DFT results

K4Ba4As3P (space group P-43m) by PBEsol+D3(BJ) (remark: doubtful: it includes the strain energy of another functional's geometry) -> ΔE$_{mix}$ vs. F$\bar{4}$3m KBaP and F$\bar{4}$3m KBaAs 1.024 meV atom⁻¹
K$_{2}$Ba$_{2}$AsP (space group P$\bar{4}$m2, #115) by MACE-MPA-0 (machine-learned potential) -> ΔE$_{mix}$ vs. F$\bar{4}$3m KBaP and F$\bar{4}$3m KBaAs 1.437 meV atom⁻¹